First-principles data

KBa(0001) slab (R3̄m, #166) / r2SCAN / vacuum work function: 2.29 eV
La₃Ni₂Ga₂(210) slab (Pbcm, #57), spin polarisation off / r2SCAN / vacuum work function: 2.87 eV
CaRh₃B₂(101̄1) slab (P6/mmm, #191) / r2SCAN / vacuum work function: 3.75 eV
Pt₂CuAl(112) slab (P4/mmm, #123) / r2SCAN / vacuum work function: 4.77 eV
Zr5Al3N (P63/mcm), (21-30) surface / PBEsol / vacuum work function: 4.42 eV
NiAs-type cobalt monoarsenide(213̄0) slab / r2SCAN+rVV10 / vacuum work function: 4.98 eV
MgNiIr(121) slab (Imma, #74) / r2SCAN+rVV10 / vacuum work function: 4.46 eV
SrAu2As4 (Fddd), (001) surface / r2SCAN / vacuum work function: 2.93 eV